Computed values

HSE06 on r2SCAN geometries run on amorphous InGaZnO4 (cooled at 3 K/ps), Ga atom (bonded to 4 O; 2.72 Å from the defect) at an O vacancy (charge +2; the missing O was bonded to 1 In and 2 Ga; nearest metals Ga at 2.2 Å, In at 2.5 Å, Ga at 2.7 Å, Ga at 3.2 Å and In at 3.7 Å) (remark: such values missed their lab check; a learned potential made the glass; includes a lasting rearrangement of the glass) finished: quadrupole coupling C_Q of ⁷¹Ga = 16.4 MHz